Simulation summary

Q: What does PBEsol give for Si: silicon with 2 Si added, in charge state +2, structure d2ffb7?
A: The energy from the start is 0.16 eV.